First-principles data

Calculations on an O atom (bonded to 2 In and 2 Zn; 2.97 Å from the defect) at an O vacancy holding one H (charge -1; as H on metal; the missing O was bonded to 3 In; nearest metals In at 1.7 Å, In at 2.0 Å, In at 2.3 Å, In at 2.9 Å and Zn at 3.4 Å) in In-Zn-O in the amorphous phase (In:Zn at. ratio 5:1) with HSE06 on r2SCAN geometries (remark: such values missed their lab check; a learned potential made the glass; the structure isn't a minimum in HSE06; it may ionize in a larger cell; metals trap two of the electrons, and in HSE06 such forms are almost never as stable as charge +1) yield a quadrupole coupling C_Q of ¹⁷O of 2.49 MHz.

Calculations on a Ga atom (with a share of the trapped electrons; neighbours O at 1.90, 1.91 and 1.96 Å; nearest metal Zn at 2.47 Å; 1.47 Å from the defect) at an O vacancy holding one H (charge -1; as H on metal; the missing O was bonded to 1 In, 1 Ga and 1 Zn; nearest metals Ga at 1.5 Å, Zn at 1.7 Å, In at 2.3 Å, Zn at 3.0 Å and Zn at 3.3 Å) in amorphous InGaZnO₄ with a low mass density of 5.24 g cm⁻³ with LAK ΔSCF on r2SCAN geometries (remark: not checked against measurements; a learned potential made the glass; it may ionize in a larger cell; metals trap two of the electrons, and in HSE06 such forms are almost never as stable as charge +1; without the cell's charged background, about 0.2 eV higher per unit of positive charge) yield a core-level Ga 2p binding-energy shift (relative to its element's mean in the defect-free film) of -0.67 eV.

With r2SCAN on HSE06 geometries, we obtain for a defect pair of fluorine incorporated on the oxygen sublattice and yttrium incorporated on the zirconium sublattice in m-zirconium oxide (charge +1, spin 1/2, on the O site with 3 Zr at a mean 2.09 Å, about C1 symmetry, nucleus: O with 2 Zr at 2.16 to 2.18 Å and 1 Y at 2.40 Å, with the most spin) (remark: in a test radical the isotropic part was over 25% off the all-electron value) an isotropic ¹⁷O hyperfine coupling a of -79.6 MHz and an axial ¹⁷O hyperfine coupling b (A∥ = a + 2b) of -102 MHz.

Calculations on bulk Ge (Fd-3m) containing Mg_Ge defects at a site fraction of 1.56% (6.8×10²⁰ cm⁻³) (neutral dopants on a regular lattice, r2SCAN cell of the dopant-free crystal, SOC off, L valley used for the CBM) with HSE06 on r2SCAN geometries (remark: not checked against measurements) yield a Fermi level below the valence band edge (undoped host with as many holes in rigid bands) of 0.489 eV and a density of states at the Fermi level (undoped host with as many holes in rigid bands) of 4.7e+21 per eV per cm³.

With HSE06 on r2SCAN geometries, we obtain for a Zn atom (neighbours O at 2.03, 2.06, 2.08 and 2.13 Å; H at 1.68 Å; nearest metal In at 2.88 Å; 1.68 Å from the defect) at interstitial H (charge -1; as H on metal; nearest metals Zn at 1.7 Å, In at 1.9 Å, In at 2.7 Å, In at 3.3 Å and Ga at 3.3 Å) in a-In–Ga–Zn–O with cation ratio In:Ga:Zn = 5:1:3 (remark: such values missed their lab check; a learned potential made the glass; usually not the lowest form at this charge) a quadrupole coupling C_Q of ⁶⁷Zn of 16.8 MHz and a field-gradient asymmetry η of 0.59.

With HSE06 on r2SCAN geometries, we obtain for an O atom (bonded to 2 In and 1 Ga; 3.13 Å from the defect) at an O vacancy with one H 2.4 Å away (charge -1; as H on metal; the missing O was bonded to 1 In, 1 Ga and 2 Zn; the metals nearest to the vacant site are Zn at 1.5 Å, Zn at 1.6 Å, In at 2.0 Å, Ga at 3.0 Å and Ga at 3.6 Å) in a-In–Ga–Zn–O with cation ratio In:Ga:Zn = 1:1:2 (remark: such values missed their lab check; a learned potential made the glass; it may ionize in a larger cell; metals trap two of the electrons, and in HSE06 such forms are almost never as stable as charge +1; includes a lasting rearrangement of the glass) a quadrupole coupling C_Q of ¹⁷O of 5.05 MHz.

With DFT-HSE06, we obtain for a defect pair of yttrium incorporated on the zirconium sublattice and a hydrogen interstitial defect in hafnium zirconate (HfZrO₄) (space group Pc) (polar orthorhombic phase, Hf and Zr in alternate (001) planes, charge -1, spin 1/2, about C1 symmetry, nucleus: O with 1 H at 1.01 Å, 2 Hf at 2.11 to 2.25 Å and 1 Y at 2.36 Å, 3.32 Å from the atom with the most spin) (remark: this charge is never the stable one) a net p spin on the atom (in its PAW sphere) of 0.052 electrons.

With DFT-HSE06, we obtain for interstitial-type O defect near the boundary of non-crystalline SiO₂ on non-crystalline InGaZnO₄ (site in a-InGaZnO₄ at 3.7 Å from interface no. 1, bound to 1 O in the +2 state and to 2 Ga plus 1 In in the -2 state) (remark: one site in one model; the glass itself may hold the carrier; includes a wider rearrangement of the stack; the defect moves or rebonds away from this site; not converged with the cell's size; its depth differs with its charge; this method missed its lab check; includes rebonding) a mass-weighted displacement ΔQ between the charge states (0/-2) of 12.8 amu^½ Å.